DFT results

* Hf2Nb2CN3 [P4mm]: GGA-PBEsol (remark: without LO-TO splitting) highest zone-center phonon frequency 672 cm-1
* VBiO5 [No. 15], on the lattice of VSbO5: HISS (remark: without LO-TO splitting) highest zone-center phonon frequency 1012 cm-1
* Na2AgCl3 [Immm], +1% biaxial strain in the (001) plane: PBEsol+D3(BJ) (remark: without LO-TO splitting) highest zone-center phonon frequency 224 cm-1
* Au3Cu [No. 139], -2.4% biaxial strain in the (100) plane: GGA-PBEsol (remark: without LO-TO splitting) highest zone-center phonon frequency 174 cm-1
* Ga3AlN3As [No. 6]: r²SCAN (remark: without LO-TO splitting) highest zone-center phonon frequency 632 cm-1
* PbSi5C6 [No. 25]: PET-OMAD-S (machine-learned potential) (remark: without LO-TO splitting) highest zone-center phonon frequency 870 cm-1
* RbKCdS2 [I-4m2]: PET-OMat-S (machine-learned potential) (remark: without LO-TO splitting) highest zone-center phonon frequency 289 cm-1
* Al2B3N5 [No. 160]: r²SCAN (remark: without LO-TO splitting) highest zone-center phonon frequency 1225 cm-1
* NbCo2Zn [No. 225], +2.4% biaxial strain in the (001) plane: r²SCAN (remark: without LO-TO splitting) highest zone-center phonon frequency 233 cm-1
* IrCuZnAl [No. 119], on the lattice of IrCuZnGa: GGA-PBEsol (remark: without LO-TO splitting) highest zone-center phonon frequency 303 cm-1
* SnPbSi [No. 44]: DFT-LDA (remark: without LO-TO splitting) highest zone-center phonon frequency 361 cm-1
* Sc2GaAlN4 [No. 10]: GGA-PBEsol (remark: without LO-TO splitting) highest zone-center phonon frequency 669 cm-1
* BaLuO6I [No. 149], +3% biaxial strain in the (0001) plane: r²SCAN (remark: without LO-TO splitting) highest zone-center phonon frequency 671 cm-1
* Hf2Cr3Mn [No. 166], +3.6% uniaxial strain along [11-20], other dimensions held: HSE (remark: without LO-TO splitting) highest zone-center phonon frequency 323 cm-1
* In4CN2O [No. 121]: GGA-PBEsol (remark: without LO-TO splitting) highest zone-center phonon frequency 637 cm-1
* V4GaGe [No. 123], +2% biaxial strain in the (001) plane: r²SCAN (remark: without LO-TO splitting) highest zone-center phonon frequency 326 cm-1
* Mn4Pd3Pt [No. 123]: r²SCAN (remark: not the ground state; without LO-TO splitting) highest zone-center phonon frequency 244 cm-1
* AuSn2 [No. 166], +0.75% shear strain between [11-20] and [0001]: optB88-vdW (remark: without LO-TO splitting) highest zone-center phonon frequency 96 cm-1
* bct Si [No. 139], at 6 GPa: r²SCAN (remark: without LO-TO splitting) highest zone-center phonon frequency 582 cm-1; vs expt.: Si (diamond, Fd-3m) at ambient pressure: highest zone-centre phonon = 520.2 cm⁻¹ (single crystal, 298 K, Raman scattering)
* Ti2AlC [No. 166], -1.5% biaxial strain in the (11-20) plane: PET-OMat-S (machine-learned potential) (remark: without LO-TO splitting) highest zone-center phonon frequency 672 cm-1
* MgSc2GeO6 [No. 164], +1.6% biaxial strain in the (0001) plane: SevenNet-l3i5 (machine-learned potential) (remark: without LO-TO splitting) highest zone-center phonon frequency 744 cm-1
* Ga2NP [No. 115]: GGA-PBEsol (remark: without LO-TO splitting) highest zone-center phonon frequency 534 cm-1
* wolframite-type ScNbO4, -1% uniaxial strain along [001]: r²SCAN (remark: without LO-TO splitting) highest zone-center phonon frequency 822 cm-1
* hexagonal close-packed Ni, +1.5% shear strain between [1-100] and [11-20]: HSE12 (remark: without LO-TO splitting) highest zone-center phonon frequency 251 cm-1
* Cu2CdSnSSe3 [Cm], +2% uniaxial strain along [010]: MACE-MPA-0 (machine-learned potential) (remark: without LO-TO splitting) highest zone-center phonon frequency 283 cm-1
* Ca2LaTaO6 [No. 148], at 20 GPa: r²SCAN (remark: without LO-TO splitting) highest zone-center phonon frequency 862 cm-1
* AlB2-type CrB2 [No. 191]: MACE-MPA-0 (machine-learned potential) (remark: without LO-TO splitting) highest zone-center phonon frequency 917 cm-1
* Zn4AlGa3O10 [No. 42]: r²SCAN (remark: without LO-TO splitting) highest zone-center phonon frequency 792 cm-1
* PbSnSe2 [No. 123]: BEEF-vdW (remark: without LO-TO splitting) highest zone-center phonon frequency 85 cm-1
* Sr2MgCrO6 [I4/m]: r²SCAN (remark: without LO-TO splitting) highest zone-center phonon frequency 790 cm-1
* TaNbCN [No. 187]: GGA-PBEsol (remark: without LO-TO splitting) highest zone-center phonon frequency 693 cm-1
* MoGeO2 [No. 166], -3% uniaxial strain along [11-20], other dimensions held: GGA-PBEsol (remark: without LO-TO splitting) highest zone-center phonon frequency 601 cm-1